| Crystal | System | Method | Remark | Result |
|---|---|---|---|---|
| clean α-Al2O3(0001) | surface Al atom (bonded to 3 O, and to N of the adsorbate; 0.2 Å above the adsorbate-free surface's top heavy atom) beside intact adsorbed N2, coverage 0.73 per nm² | r2SCAN ΔSCF on r2SCAN+rVV10 geometries | - | E_B(Al 2p3/2) − E_B(substrate Al 2p3/2) 0.30 eV; initial-state contribution to the substrate-referenced aluminum 2p3/2 binding-energy shift -0.18 eV; final-state contribution to the Al 2p3/2 core-level shift relative to the substrate peak 0.48 eV |
| pristine RuAl(110) | surface Al atom (bonded to 6 Ru and 2 Al, and to O of the adsorbate; level with the adsorbate-free surface's top heavy atom; one of 2 alike) beside reacted RuO4 (split into O2Ru (on Al and Ru) and 2 × O (on Al and Ru)), coverage 1.00 per nm² | RPBE ΔSCF on r2SCAN+rVV10 geometries | its lab check passed, but had no case like this; other products may be lower | E_B(Al 2p3/2) − E_B(substrate Al 2p3/2) 0.35 eV |
| pristine am-InGaZnO4 surface | Al atom (bonded to 3 C, and to O of the surface) of intact adsorbed AlMe3, coverage 0.86 per nm² | HSE06 ΔSCF on r2SCAN+rVV10 geometries | not checked against measurements; one small patch, and a learned potential made the glass; at best metastable, as a reacted form is lower | Al 2p3/2 core-level shift vs. Al bonded to 3 C in gas-phase Al(CH3)3 -0.55 eV |
| AlN(0001), with NH2 on three in four of the top Al atoms and NH3 on the rest | surface Al atom (bonded to 4 N; 1.8 Å below the surface's top heavy atom; one of 12 alike) | PBEsol ΔSCF on r2SCAN+rVV10 geometries | its lab check passed, but had no case like this; the slab has an unscreened polarization field; the slab's own field lowers the top's lines by roughly 0.55 eV against the substrate's | E_B(Al 2p3/2) − E_B(substrate Al 2p3/2) -0.35 eV |
| bare Si(100) p(2×2) surface with tilted dimers | Al atom (in C2H6Al; bonded to 2 C, and to 2 Si of the surface) of reacted AlMe3 (split into C2H6Al (on Si) and CH3 (on Si)), coverage 0.85 per nm² | HSE06 ΔSCF on r2SCAN+rVV10 geometries | not checked against measurements; other products may be lower | Al 2p3/2 core-level shift vs. Al bonded to 3 C in gas-phase Al(CH3)3 -2.07 eV |
| pristine NiAl(110) | surface Al atom (bonded to 6 Ni and 2 Al, and to 2 F of the adsorbate; 0.3 Å above the adsorbate-free surface's top heavy atom) beside reacted F2 (split into 2 × F (on Al)), coverage 1.08 per nm² | r2SCAN ΔSCF on r2SCAN+rVV10 geometries | its lab check passed, but had no case like this; other products may be lower | E_B(Al 2p3/2) − E_B(substrate Al 2p3/2) 1.20 eV; initial-state contribution to the substrate-referenced aluminum 2p3/2 binding-energy shift 1.09 eV; final-state contribution to the Al 2p3/2 core-level shift relative to the substrate peak 0.11 eV |
| non-crystalline HfO2 carrying 6.7 OH per nm² of surface | Al atom (bonded to 3 Cl, and to O of the surface) of intact adsorbed AlCl3, coverage 0.84 per nm² | r2SCAN ΔSCF on r2SCAN+rVV10 geometries | not checked against measurements; one small patch, and a learned potential made the glass; a bond of the surface opens | XPS chemical shift of Al 2p3/2 vs. Al bonded to 3 Cl in AlCl3(g) -3.12 eV; initial-state Al 2p3/2 chemical shift referenced to Al bonded to 3 Cl atoms in the free AlCl3 molecule -1.88 eV; final-state component ΔE_final of the Al 2p3/2 shift from Al bonded to 3 Cl in AlCl3 gas -1.24 eV |
| a-Si3N4 with 4.3 NH2 sites and 4.3 NH sites per nm² of surface | Al atom (bonded to 3 Cl, and to N of the surface) of intact adsorbed AlCl3, coverage 0.86 per nm² | PBEsol ΔSCF on r2SCAN+rVV10 geometries | not checked against measurements; one small patch, and a learned potential made the glass; the surface is metastable, as it has a lower form | XPS chemical shift of Al 2p3/2 vs. Al bonded to 3 Cl in AlCl3(g) -3.85 eV |
| adsorbate-free W(110) | Al atom (in C2H6Al; bonded to 2 C, and to 4 W of the surface) of reacted AlMe2Cl (split into C2H6Al (on W) and Cl (on W)), coverage 0.88 per nm² | PBEsol ΔSCF on r2SCAN+rVV10 geometries | not checked against measurements; other products may be lower | Al 2p3/2 binding energy shift relative to Al bonded to 2 C and Cl in gas-phase AlMe2Cl, with the work function of the adsorbate-free surface added -3.14 eV |
| gaseous hydridodimethylaluminium (AlHMe2) | Al atom (bonded to H and 2 C), isolated molecule | RPBE ΔSCF on r2SCAN+rVV10 geometries | its lab check passed, but lacked some of these elements | XPS chemical shift of Al 2p3/2 vs. Al bonded to 3 Cl in AlCl3(g) -2.64 eV |
| gaseous chlorodimethylaluminium dimer ([AlMe2Cl]2) | Al atom (bonded to 2 C and 2 Cl; one of 2 alike), isolated molecule | RPBE ΔSCF on r2SCAN+rVV10 geometries | its lab check passed, but lacked some of these elements | XPS chemical shift of Al 2p3/2 vs. Al bonded to 3 Cl in AlCl3(g) -2.46 eV |